First-principles data

crystal  case  functional  remark  result
AlN (P63mc) with Sn on 2.78% of the Al sites (1.3×10²¹ cm⁻³)  periodic array of neutral dopants, at the undoped r2SCAN lattice, no spin-orbit coupling  TASK on r²SCAN geometries  not checked against measurements  calculated mean energy of the minority-spin in-gap impurity band above the valence band maximum 4.98 eV; calculated minimum energy E_min of the impurity-derived minority-spin gap states (vs. VBM) 4.76 eV; calculated in-gap IB maximum, E_max − Ev (minority spin) 5.07 eV; band filling of the minority-spin impurity states in the gap 0.0 %; weight of the minority-spin in-gap impurity states on the Sn site 31 %; projection of the spin-down (minority) in-gap impurity band onto the atoms adjacent to Sn 53 %
Se-substituted AlN (P63mc, N-site dopant fraction 6.25%, dopant concentration 3.0×10²¹ cm⁻³)  periodic array of neutral dopants, at the undoped r2SCAN lattice, no spin-orbit coupling  HSE06 on r²SCAN geometries  not checked against measurements; the structure may be peculiar to so small a cell  calculated mean energy of the minority-spin in-gap impurity band above the valence band maximum 0.26 eV; calculated minimum energy E_min of the impurity-derived minority-spin gap states (vs. VBM) -0.24 eV; calculated in-gap IB maximum, E_max − Ev (minority spin) 0.61 eV; band filling of the minority-spin impurity states in the gap 100 %; weight of the minority-spin in-gap impurity states on the Se site 37 %; projection of the spin-down (minority) in-gap impurity band onto the atoms adjacent to Se 10 %
F-43m 3C-SiC with O impurities filling 3.12% of the Si sites (N_O = 1.5×10²¹ cm⁻³)  periodic array of neutral dopants, at the undoped r2SCAN lattice, site symmetry mm2, no spin-orbit coupling  TASK on r²SCAN geometries  not checked against measurements  calculated mean energy of the minority-spin in-gap impurity band above the valence band maximum 1.85 eV; calculated minimum energy E_min of the impurity-derived minority-spin gap states (vs. VBM) 1.58 eV; calculated in-gap IB maximum, E_max − Ev (minority spin) 1.98 eV; band filling of the minority-spin impurity states in the gap 0.0 %; weight of the minority-spin in-gap impurity states on the O site 9 %; projection of the spin-down (minority) in-gap impurity band onto the atoms adjacent to O 45 %
Sn-doped InAlP₂ (P-4m2, 6.25% of In sites substituted, 6.8×10²⁰ cm⁻³)  ordered alloy, periodic array of neutral dopants, at the undoped r2SCAN lattice, no spin-orbit coupling  TASK on r²SCAN geometries  not checked against measurements; its carriers are neither clearly free nor bound  calculated mean energy of the minority-spin in-gap impurity band above the valence band maximum 2.48 eV; calculated minimum energy E_min of the impurity-derived minority-spin gap states (vs. VBM) 2.15 eV; calculated in-gap IB maximum, E_max − Ev (minority spin) 2.59 eV; band filling of the minority-spin impurity states in the gap 9 %; weight of the minority-spin in-gap impurity states on the Sn site 24 %; projection of the spin-down (minority) in-gap impurity band onto the atoms adjacent to Sn 36 %
Ge-doped AlSb (F-43m, 2.7×10²⁰ cm⁻³, 1.56% of Al sites substituted)  periodic array of neutral dopants, at the undoped r2SCAN+rVV10 lattice, no spin-orbit coupling  LAK on r²SCAN geometries  not checked against measurements  calculated mean energy of the minority-spin in-gap impurity band above the valence band maximum 1.49 eV; calculated minimum energy E_min of the impurity-derived minority-spin gap states (vs. VBM) 1.20 eV; calculated in-gap IB maximum, E_max − Ev (minority spin) 1.57 eV; band filling of the minority-spin impurity states in the gap 4 %; weight of the minority-spin in-gap impurity states on the Ge site 19 %; projection of the spin-down (minority) in-gap impurity band onto the atoms adjacent to Ge 46 %
GaAlAs2 (P-4m2) with C on 12.5% of the Al sites (1.4×10²¹ cm⁻³)  ordered alloy, periodic array of neutral dopants, at the undoped r2SCAN lattice, no spin-orbit coupling  TASK on r²SCAN geometries  not checked against measurements  calculated mean energy of the minority-spin in-gap impurity band above the valence band maximum 1.63 eV; calculated minimum energy E_min of the impurity-derived minority-spin gap states (vs. VBM) 1.18 eV; calculated in-gap IB maximum, E_max − Ev (minority spin) 1.79 eV; band filling of the minority-spin impurity states in the gap 13 %; weight of the minority-spin in-gap impurity states on the C site 22 %; projection of the spin-down (minority) in-gap impurity band onto the atoms adjacent to C 39 %
F-43m 3C-SiC with 1.56% Tl occupancy of the Si site (7.6×10²⁰ cm⁻³)  periodic array of neutral dopants, at the undoped r2SCAN lattice, no spin-orbit coupling  TASK on r²SCAN geometries  not checked against measurements; its carriers are neither clearly free nor bound; the valence band edge is ill-defined  calculated mean energy of the minority-spin in-gap impurity band above the valence band maximum 0.27 eV; calculated minimum energy E_min of the impurity-derived minority-spin gap states (vs. VBM) 0.14 eV; calculated in-gap IB maximum, E_max − Ev (minority spin) 0.38 eV; band filling of the minority-spin impurity states in the gap 52 %; weight of the minority-spin in-gap impurity states on the Tl site 14 %; projection of the spin-down (minority) in-gap impurity band onto the atoms adjacent to Tl 31 %